Simulation summary

Compound & Case & Theory & Remark & Vacuum-level difference ΔE_vac between the two sides (absolute value) [eV] \\
\hline
a free-standing (001) film of 6 cation layers cut from tetragonal (P42/nmc) HfO2 & indexed on a 3.6 × 3.6 × 5.2 Å cell, with 1 HF taken up on each face per 25 Å² cell & r²SCAN on r²SCAN+rVV10 geometries & not checked against measurements; the film left that phase as it relaxed, and what it became depends on the search; sensitive to the arrangement of H & 0.21 \\